DFT results

r2SCAN+rVV10 run on Cr₂ScRb₃Se₆ [C2/m, #12] finished: electron effective mass at 14° from the a axis = 1.2 m_0, electron mass parallel to the b-axis = 1.7 m_0, electron effective mass at 14° from c* = 3.7 m_0
r2SCAN meta-GGA run on Sr2PuO4 [Pbam] finished: effective electron mass in the c direction = 7.3 m_0, electron mass parallel to the b-axis = 25 m_0, electron mass parallel to the a-axis = 36 m_0